We ran RPBE//rev-vdW-DF2 on the reaction SiF2* → SiF* + F* on Mo(110) precovered with 10.7 O per nm² (1.12 nm² cell) (remark: the layer rearranges into a higher form than its reference, and a lower one may exist; the layer has a lower arrangement that the search missed) and found that its barrier height from the adsorbed reactant to the transition state is 0.94 eV.